Cl4InRbTl2 [P2/m, monoclinic] | DFT-HSE06 | calculated bandgap: 2.78 eV